{"compound": "(110) Au4Ag3Al surface", "space_group": "P4/mmm, #123", "system": "d_slab = 4.2 Å", "method": "r²SCAN", "workfunction [eV]": 4.70}
{"compound": "(110) Y2NiZn surface", "space_group": "Fm-3m, #225", "system": "d_slab = 4.8 Å", "method": "GGA-PBEsol", "workfunction [eV]": 3.20}
{"compound": "(001) Y4Ga2N surface", "space_group": "I4/mmm, #139", "system": "d_slab = 14.8 Å", "method": "LDA", "workfunction [eV]": 3.02}
{"compound": "(100) Ta2NbGa2 surface", "space_group": "P4/mbm, #127", "system": "d_slab = 13.7 Å", "method": "BEEF-vdW", "workfunction [eV]": 4.54}
{"compound": "(100) Pd2CuIn surface", "space_group": "I4/mmm, #139", "system": "d_slab = 6.1 Å", "method": "HSE", "remark": "doubtful", "workfunction [eV]": 4.34}
{"compound": "(110) TiFe2Si surface", "space_group": "Fm-3m, #225", "system": "d_slab = 4.0 Å", "method": "GGA-PBEsol", "remark": "doubtful", "workfunction [eV]": 4.36}
{"compound": "(001) PtGeTe surface", "space_group": "P2_13, #198", "system": "d_slab = 12.5 Å", "method": "EV93", "workfunction [eV]": 4.21}
{"compound": "(11-20) ordered W0.75Mo0.25C surface", "space_group": "P-6m2, #187", "system": "d_slab = 7.2 Å", "method": "HSE", "workfunction [eV]": 4.56}
{"compound": "(100) Ta4Pt surface", "space_group": "I4/m, #87", "system": "d_slab = 7.1 Å", "method": "GGA-PBEsol", "workfunction [eV]": 3.78}
{"compound": "(100) BaNiZnAs2 surface", "space_group": "I-4m2, #119", "system": "d_slab = 4.1 Å", "method": "r²SCAN", "workfunction [eV]": 4.20}
{"compound": "ScPtCu", "space_group": "I4mm", "system": "(100) surface, 6.7 Å film", "method": "WC", "workfunction [eV]": 3.26}
{"compound": "(10-10) AuBi2Sb surface", "space_group": "R-3m, #166", "system": "d_slab = 6.2 Å", "method": "EV93", "workfunction [eV]": 3.88}
{"compound": "Nb5Bi", "space_group": "Cmmm", "system": "(100) surface, 9.2 Å film", "method": "r²SCAN", "workfunction [eV]": 4.36}
{"compound": "(110) Co3Cu surface", "space_group": "P4/mmm, #123", "system": "d_slab = 8.7 Å", "method": "LDA", "workfunction [eV]": 5.05}
{"compound": "(100) Cs2RbNbOF5 surface", "space_group": "I4mm, #107", "system": "d_slab = 9.9 Å", "method": "r2SCAN+D3(BJ)-ATM", "workfunction [eV]": 1.72}
{"compound": "ScZrBi", "system": "(001)-oriented film, approximately 8 Å thick, indexed in the unit cell of the ordered structure", "method": "LDA", "workfunction [eV]": 3.21}